formula  case  functional  remark  result
Ti substituting for Sc at the Al3Sc(111)/N-terminated TiN(111) coincidence interface  interfacial solute density of one atom per 0.87 nm², 1:4 surface cells in coincidence at 0°, TiN side strained by -3.4% and -3.4%  RPBE  not checked against measurements; an idealized interface, with no sites tried inside the TiN  segregation energy at the most stable site, relative to a substitutional site in bulk Al3Sc (negative = favorable segregation) -0.02 eV
W in place of Al at the Σ = 3 (112) symmetric tilt grain boundary (tilt axis [1-10]) in L1_2 Al3Sc  solute on the Al site 0.4 Å away from the interface plane, boundary area of 1.64 nm² per solute atom  r2SCAN meta-GGA  not checked against measurements; the solute relaxes over 1 Å off that site  ΔE_seg from a substitutional site in bulk Al3Sc (negative = attractive) -0.69 eV
substitutional Co on the Sc sublattice at the Al3Sc(111)/bilayer graphene coincidence interface  solute on the most open Sc site, 0.87 nm² per solute atom, 3:16 surface-cell match, 30° rotation, graphene strain 1.8% and 1.8%  r2SCAN+rVV10  not checked against measurements; an idealized interface, with no sites tried inside the graphene  ΔE_seg from a substitutional site in bulk Al3Sc (negative = attractive) -0.73 eV
tungsten substituting for aluminum at the coincidence interface of Al3Sc(111) with N-terminated wurtzite-type AlN(000-1)  interfacial solute density of one atom per 1.16 nm², 4:13 surface cells in coincidence at 13.9°, AlN side strained by 3.2% and 3.2%  GGA-PBEsol  not checked against measurements; an idealized interface, with no sites tried inside the AlN  segregation energy at the most stable site, relative to a substitutional site in bulk Al3Sc (negative = favorable segregation) -1.04 eV